Computed values

bare tungsten(110), tricarbonyl(cycloheptatriene)molybdenum adsorbed on a full inhibitor layer of ethanol (bound by EtOH → C2H5O* + ½ H2; 6.7 per nm²), 1.48 nm² cell, gas at 10 Pa | transition-state theory on optB88-vdW//r²SCAN+rVV10 (remark: not checked against measurements; with estimated vibrations) | log10 of the equilibrium fractional coverage by the intact molecule, ignoring reactions (250 °C): -7.7
amorphous Al2O3 with 7.2 OH per nm², carrying the product of O-H* + Ru(EtCp)(NC4H4) → O-Ru(EtCp)* + pyrrole, reaction Ru(EtCp)* + H2 → RuH* + EtCpH, 1.11 nm² cell, gas at 10 Pa | transition-state theory on rev-vdW-DF2//r²SCAN+rVV10 (remark: not checked against measurements; from a constrained structure, not a true saddle; one patch of a glass that a learned potential made; the precursor's own reaction is doubtful; the reference surface relaxed to a lower form; the slab has a lower form; with estimated vibrations) | log10 of the net rate per site in s⁻¹, ignoring competing reactions (150 °C): -36.7 | log10 of the net rate per site in s⁻¹, ignoring competing reactions (250 °C): -28.3 | log10 of the net rate per site in s⁻¹, ignoring competing reactions (350 °C): -22.5 | log10 of the net rate per site in s⁻¹, ignoring competing reactions (450 °C): -18.4
amorphous InGaZnO$_{4}$ with 6.9 OH per 100 Å² of surface, reaction O-H* + HfCp(NMe2)3 → O-Hf(NMe2)3* + CpH (HfCp(NMe2)3 = (cyclopentadienyl)tris(dimethylamido)hafnium), 1.16 nm² cell | r²SCAN+rVV10 (remark: this method missed its lab check on barriers; a higher saddle may lie on the way; crowded by its periodic images; one patch of a glass that a learned potential made; the slab has a lower form) | activation barrier (from the adsorbed state): 1.00 eV | transition-state energy (relative to the separated reactants): -1.53 eV
bare ruthenium(0001), triisobutylaluminium adsorbed on a full inhibitor layer of butanethiol (bound by BuSH → C4H9S* + ½ H2; 5.7 per nm²), less one molecule per cell,, 1.57 nm² cell | transition-state theory on r²SCAN+rVV10 (remark: not checked against measurements; with estimated vibrations) | Arrhenius activation energy of molecular desorption (250 °C): 0.68 eV | log10 of the prefactor of molecular desorption in s⁻¹ (250 °C): 19.4 | log10 of the rate constant of molecular desorption in s⁻¹ (150 °C): 11.4 | log10 of the rate constant of molecular desorption in s⁻¹ (250 °C): 12.9
bare copper(111), reaction 2 PC6H6O3* → PC6H6O2* + PC6H5O3* + HO* at a full inhibitor layer of phenylphosphonic acid (bound by PhPO3H2 → PC6H6O3* + ½ H2; 4.7 per nm²), 1.48 nm² cell | transition-state theory on rev-vdW-DF2//r²SCAN+rVV10 (remark: r2SCAN+rVV10 missed its lab check on layers' densities and losses; other bonds change too; the products may lie far above their lowest places; with estimated vibrations) | log10 of the reverse rate constant in s⁻¹ (250 °C): 9.9
TiN(111) slab with F adatoms filling all the positions that would continue the N sublattice, MoO2Cl2 adsorbed, 0.93 nm² cell, gas at 10 Pa | transition-state theory on r²SCAN+rVV10 (remark: not checked against measurements; includes a rearrangement of the surface) | log10 of the equilibrium fractional coverage by the intact molecule, ignoring reactions (250 °C): -7.2
Cu2O(100) with 5.6 bridging OH per nm² (a model of copper's native oxide), carrying the product of O-H* + Ru(EtCp)(NC4H4) → O-Ru(EtCp)* + pyrrole, reaction Ru(EtCp)* + H2 → RuH(EtCp)* + H* (with that H on an atom that held the fragment), 1.43 nm² cell, gas at 10 Pa | transition-state theory on rev-vdW-DF2//r²SCAN+rVV10 (remark: not checked against measurements; a lower path may exist; the precursor's own reaction is doubtful; with estimated vibrations) | log10 of the rate constant of the reaction from the adsorbed state in s⁻¹ (250 °C): 1.8
wurtzite CoO(0001) with 5.7 bridging OH per nm² (a model of native cobalt oxide), reaction O-H* + Hf(NMe2)4 → O-Hf(NMe2)3* + HNMe2 (Hf(NMe2)4 = tetrakis(dimethylamido)hafnium) at a full inhibitor layer of bis(dimethylamino)dimethylsilane (bound by SiMe2(NMe2)2 + H* → SiC4H12N* + C2H7N; 2.8 per nm²), less one molecule per cell,, 1.40 nm² cell, gas at 10 Pa | transition-state theory on HSE06-D3(BJ)//r²SCAN+rVV10 (remark: not checked against measurements; from a constrained structure, not a true saddle; with estimated vibrations) | log10 of the net rate per site in s⁻¹, ignoring competing reactions (150 °C): -3.9 | log10 of the net rate per site in s⁻¹, ignoring competing reactions (250 °C): -4.2 | log10 of the net rate per site in s⁻¹, ignoring competing reactions (350 °C): -4.4
amorphous MoO$_{3}$, OH coverage 4.1 nm⁻² (native MoOx model), H2O adsorbed on a full inhibitor layer of butanethiol (bound by BuSH + OH* → C4H9S* + H2O; 4.1 per nm²), 1.46 nm² cell, gas at 10 Pa | transition-state theory on HSE06-D3(BJ)//r²SCAN+rVV10 (remark: r2SCAN+rVV10 missed its lab check on layers' densities and losses; one patch of a glass that a learned potential made) | log10 of the equilibrium fractional coverage by the intact molecule, ignoring reactions (250 °C): -4.7
amorphous HfO$_{2}$ with 6.7 OH per 100 Å² of surface, reaction Hf(NEtMe)4 → HfC12H32N4(H)* (in which the surface's O-H bond parts, with what it took from the surface in brackets; Hf(NEtMe)4 = tetrakis(ethylmethylamido)hafnium) at a full inhibitor layer of acetylacetone (enol) (bound by Hacac + OH* → C5H7O2* + H2O; 3.3 per nm²), less one molecule per cell,, 1.19 nm² cell, gas at 10 Pa | transition-state theory on ωB97M-V//r²SCAN+rVV10 (remark: not checked against measurements; a product has no bond to the surface, and might desorb; crowded by its periodic images; one patch of a glass that a learned potential made; the product can fall back, so it assumes a further step that takes 1 s; with estimated vibrations) | log10 of the net rate per site in s⁻¹, ignoring competing reactions (150 °C): -19.8 | log10 of the net rate per site in s⁻¹, ignoring competing reactions (250 °C): -19.5 | log10 of the net rate per site in s⁻¹, ignoring competing reactions (350 °C): -19.3
Si$_{0.5}$Ge$_{0.5}$(100):OH,H with OH on Si and H on Ge in each dimer, alternating sides along the row, reaction Mo(CO)6 → Mo(CO)5* + CO, 1.22 nm² cell, gas at 10 Pa | transition-state theory on HSE06-D3(BJ)//r²SCAN+rVV10 (remark: r2SCAN+rVV10 missed its lab check on sticking probabilities; one random arrangement of the alloy) | Arrhenius activation energy of the reaction from the adsorbed state (250 °C): 1.30 eV | log10 of the rate constant of the reaction from the adsorbed state in s⁻¹ (250 °C): 0.2 | log10 of the reverse rate constant in s⁻¹ (250 °C): 7.5 | log10 of the reaction probability per collision (250 °C): -11.2
bare cobalt(0001), reaction Ru(tmm)(CO)3 → C7H5O3Ru* + H* (by C-H scission; Ru(tmm)(CO)3 = tricarbonyl(trimethylenemethane)ruthenium) at a full inhibitor layer of ethanol (bound by EtOH → C2H5O* + ½ H2; 5.4 per nm²), less one molecule per cell,, 1.47 nm² cell, gas at 10 Pa | transition-state theory on r²SCAN+rVV10 (remark: not checked against measurements; assumes that the H is carried off; from a constrained structure, not a true saddle; the inhibitors move aside, over an unknown barrier; the reference layer relaxed to a lower form; the top may be a constrained point on the way into the layer; with estimated vibrations) | log10 of the net rate per site in s⁻¹, ignoring competing reactions (150 °C): -6.1 | log10 of the net rate per site in s⁻¹, ignoring competing reactions (250 °C): -5.1 | log10 of the net rate per site in s⁻¹, ignoring competing reactions (350 °C): -4.4
disordered RuO$_{2}$ on Ru(0001) with an OH density of 3.8 nm⁻² (ruthenium native-oxide model), reaction O-H* + Ru(EtCp)2 → O-Ru(EtCp)* + EtCpH (Ru(EtCp)2 = bis(ethylcyclopentadienyl)ruthenium) at a full inhibitor layer of butylphosphonic acid (bound by BuPO3H2 + OH* → PC4H10O3* + H2O; 3.8 per nm²), less one molecule per cell,, 1.57 nm² cell, gas at 10 Pa | transition-state theory on rev-vdW-DF2//r²SCAN+rVV10 (remark: not checked against measurements; from a constrained structure, not a true saddle; its electronic state is in doubt; one patch of a glass that a learned potential made; the reference layer relaxed to a lower form; with estimated vibrations) | log10 of the rate constant of the reaction from the adsorbed state in s⁻¹ (250 °C): -38.8
amorphous SiO$_{2}$ with 4.1 OH per 100 Å² of surface, bis(ethylcyclopentadienyl)ruthenium adsorbed on a full inhibitor layer of phenol (bound by phenol + OH* → C6H5O* + H2O; 4.1 per nm²), less one molecule per cell,, 1.45 nm² cell | transition-state theory on r²SCAN+rVV10 (remark: not checked against measurements; one patch of a glass that a learned potential made; the slab has a lower form; with estimated vibrations) | Arrhenius activation energy of molecular desorption (250 °C): 0.80 eV | log10 of the prefactor of molecular desorption in s⁻¹ (250 °C): 18.2 | log10 of the rate constant of molecular desorption in s⁻¹ (150 °C): 8.7 | log10 of the rate constant of molecular desorption in s⁻¹ (250 °C): 10.6 | log10 of the rate constant of molecular desorption in s⁻¹ (350 °C): 11.8
β-Si3N4(0001) with 6.0 Cl and 6.0 NH per nm², reaction N-H* + HfCl4 → N-HfCl3* + HCl, 1.50 nm² cell | ωB97M-V//r²SCAN+rVV10 (remark: r2SCAN+rVV10 missed its lab check on barriers; a lower path may exist) | activation barrier (from the adsorbed state): 3.59 eV | transition-state energy (relative to the separated reactants): 3.21 eV
amorphous Ta2O5 with 4.7 OH per nm², carrying the product of Ru(chd)(CO)3 → Ru(chd)(CO)2* + CO, H2 adsorbed, 1.27 nm² cell | transition-state theory on ωB97M-V//r²SCAN+rVV10 (remark: not checked against measurements; one patch of a glass that a learned potential made; the precursor's own reaction is doubtful; the slab has a lower form) | Arrhenius activation energy of molecular desorption (250 °C): 0.02 eV | log10 of the rate constant of molecular desorption in s⁻¹ (150 °C): 12.5 | log10 of the rate constant of molecular desorption in s⁻¹ (250 °C): 12.5 | log10 of the rate constant of molecular desorption in s⁻¹ (350 °C): 12.5 | log10 of the rate constant of molecular desorption in s⁻¹ (450 °C): 12.5